At the DFT (r2SCAN) level, cubic BN (F-43m) with C on 1.56% of the N sites (1.3×10²¹ cm⁻³) (periodic array of neutral dopants, at the undoped r2SCAN lattice, a competing form, site symmetry -43m) (remark: not checked against measurements) shows an energy above the ground-state defect configuration with 3m site symmetry of 0.06 eV, a mean radius R1 of the first coordination shell of C of 1.568 Å and a C displacement from the substitutional site of 0.00 Å.